Computed values

Task: estimate the HSE06 result for a neutral missing antimony atom (V_Sb) (site 1 of 4) in GaAl₃Sb₄ in P3m1 (32-atom cell, from the pure elements) (remark: doubtful: it includes the strain energy of another functional's geometry).
Answer: defect formation energy 3.80 eV

Task: estimate the r2SCAN result for neutral hydrogen at an interstitial site (Hᵢ) in WC-type ZrSe (54-atom cell, Se-rich).
Answer: defect formation energy -0.26 eV

Task: estimate the SevenNet-l3i5 (machine-learned potential) result for a neutral Sb vacancy (site 2 of 2) in Ga7P3As2Sb2 in P1 (28-atom cell, from the pure elements).
Answer: defect formation energy 1.94 eV

Task: estimate the PBEsol result for neutral antisite iron on the molybdenum sublattice (Fe_Mo) in MoFe₄ in I4/m (25-atom cell, Mo-rich).
Answer: defect formation energy -0.22 eV

Q: What does HSE06 give for a neutral missing magnesium atom (V_Mg) (12-fold site) in Mg₃Sc₄Cu in P4/mmm (32-atom cell, from the pure elements) (remark: doubtful: it includes the strain energy of another functional's geometry)?
A: The defect formation energy is 1.82 eV.

Q: What does HSE06 give for a neutral missing carbon atom (V_C) in Zr₃C₂ in R3̄m (35-atom cell, C-rich) (remark: doubtful: it includes the strain energy of another functional's geometry)?
A: The defect formation energy is 2.66 eV.

Task: estimate the PBEsol result for neutral antisite antimony on the platinum sublattice (Sb_Pt) in PtSiSb in Pbca (24-atom cell, from the pure elements).
Answer: defect formation energy 4.23 eV

Task: estimate the HSE06 result for a neutral missing scandium atom (V_Sc) (next to 8 Au and 6 In) in Sc₂Au₃In in P3̄m1 (36-atom cell, from the pure elements) (remark: doubtful: it includes the strain energy of another functional's geometry).
Answer: defect formation energy 2.68 eV

Q: What does r2SCAN give for neutral nitrogen at an interstitial site (Nᵢ) in Y₃O in P6₃22 (24-atom cell, Y-rich)?
A: The defect formation energy is -3.45 eV.

Q: What does r2SCAN+rVV10 give for a neutral missing indium atom (V_In) (site 5 of 5) in In₅GaAs₃Sb₃ in P3m1 (36-atom cell, from the pure elements) (remark: doubtful: it includes the strain energy of another functional's geometry)?
A: The defect formation energy is 2.65 eV.

Q: What does HSE06 give for a neutral missing oxygen atom (V_O) (next to 1 Ni and 1 Sb) in Ba₃NiSb₂O₉ in P3̄m1 (30-atom cell, from the pure elements) (remark: doubtful: it includes the strain energy of another functional's geometry)?
A: The defect formation energy is 3.08 eV.

Task: estimate the MACE-MPA-0 (machine-learned potential) result for a neutral missing phosphorus atom (V_P) (site 4 of 4) in Ga₅Al₃N₄P₄ in Pm (32-atom cell, from the pure elements).
Answer: defect formation energy 1.42 eV

Task: estimate the PET-OMAD-S (machine-learned potential) result for a neutral Hf interstitial in Hf3B2Bi in P63/mmc (36-atom cell, from the pure elements).
Answer: defect formation energy 4.59 eV

Q: What does r2SCAN give for a neutral missing oxygen atom (Va_O) (next to 1 Fe, 4 Mg and 1 V) in Mg₆VFeO₈ in P4/mmm (32-atom cell, from the pure elements) (remark: doubtful: the run may have ended in a false, metastable or unconverged electronic or spin state)?
A: The defect formation energy is 6.12 eV.

Q: What does r2SCAN give for a neutral missing zirconium atom (V_Zr) in Zr₂MoSi₆ in C222 (36-atom cell, from the pure elements)?
A: The defect formation energy is 4.22 eV.

Task: estimate the optB86b-vdW result for a neutral missing indium atom (V_In) (next to 1 Ga, 1 S and 2 Se) in In₃GaSe₂S₂ in Cm (24-atom cell, from the pure elements) (remark: doubtful: it includes the strain energy of another functional's geometry).
Answer: defect formation energy 2.86 eV

Task: estimate the HSE06 result for neutral hydrogen at an interstitial site (Hᵢ) in NaSrVF₆ in P312 (27-atom cell, from the pure elements) (remark: doubtful: it includes the strain energy of another functional's geometry).
Answer: defect formation energy 2.04 eV

Task: estimate the vdW-DF-cx result for a neutral missing sulfur atom (V_S) (site 1 of 4) in Cd₃S₂Te in Cm (36-atom cell, from the pure elements) (remark: doubtful: it includes the strain energy of another functional's geometry).
Answer: defect formation energy 2.87 eV

Q: What does PET-OMat-S (machine-learned potential) give for a neutral missing magnesium atom (V_Mg) in Sr₂MgCu₃As₄ in P4̄m2 (40-atom cell, from the pure elements)?
A: The defect formation energy is 1.40 eV.

Task: estimate the PBEsol result for a neutral missing hafnium atom (V_Hf) in a sheet of HfTi₂Te₆ (36-atom cell, from the pure elements).
Answer: defect formation energy 4.27 eV

Q: What does LDA give for neutral antisite magnesium on the indium sublattice (Mg_In) (next to 3 Ca and 6 Mg) in CaMgIn in P31m (27-atom cell, from the pure elements) (remark: doubtful: it includes the strain energy of another functional's geometry)?
A: The defect formation energy is 1.03 eV.

Q: What does PBEsol give for a neutral native beryllium interstitial (Beᵢ) in BeZn₆S₄Te₃ in Cm (28-atom cell, from the pure elements)?
A: The defect formation energy is 2.42 eV.

Q: What does HSE06 give for a neutral missing fluorine atom (V_F) in RaCdSbF in P4/nmm (32-atom cell, from the pure elements) (remark: doubtful: it includes the strain energy of another functional's geometry)?
A: The defect formation energy is 6.20 eV.

Task: estimate the SevenNet-0 (machine-learned potential) result for a neutral Hf vacancy (site 1 of 2) in Hf3SnO8 in C2/m (36-atom cell, from the pure elements).
Answer: defect formation energy 16.86 eV

Task: estimate the optB86b-vdW result for a neutral Sn-on-In antisite (next to 1 In, 6 Ni and 2 Sn) in Ni2InSn in Pmm2 (24-atom cell, from the pure elements) (remark: doubtful: it includes the strain energy of another functional's geometry).
Answer: defect formation energy -0.11 eV

Task: estimate the LDA result for a neutral native hydrogen interstitial (Hᵢ) in CsHSe in R3m (36-atom cell, from the pure elements) (remark: doubtful: it includes the strain energy of another functional's geometry).
Answer: defect formation energy 1.34 eV

Q: What does r2SCAN give for a neutral missing cobalt atom (V_Co) in LaCoC in P4₂/mmc (24-atom cell, from the pure elements)?
A: The defect formation energy is 1.86 eV.

Q: What does PBEsol give for a neutral missing gallium atom (V_Ga) (site 2 of 3) in Co₆Ga₅Al in Cmmm (36-atom cell, from the pure elements)?
A: The defect formation energy is 1.97 eV.

Task: estimate the HSE06 result for a neutral native bromine interstitial (Brᵢ) in stannous bromide in Pnma (24-atom cell, Sn-rich) (remark: doubtful: it includes the strain energy of another functional's geometry).
Answer: defect formation energy 3.05 eV

Q: What does MACE-MPA-0 (machine-learned potential) give for a neutral Ga interstitial in Sr2Ag3GaAl4 in P-4m2 (30-atom cell, from the pure elements) (remark: doubtful: a label or description may not fit the structure that was computed)?
A: The defect formation energy is 1.09 eV.

Q: What does LDA give for neutral antisite aluminum on the phosphorus sublattice (Al_P) (next to 4 Al) in In₂Al₃P₂As₃ in Imm2 (30-atom cell, from the pure elements) (remark: doubtful: it includes the strain energy of another functional's geometry)?
A: The defect formation energy is 3.64 eV.

Task: estimate the r2SCAN result for a neutral missing selenium atom (V_Se) in Y₈PtSe₃S₄ in R3̄m (32-atom cell, from the pure elements).
Answer: defect formation energy 4.37 eV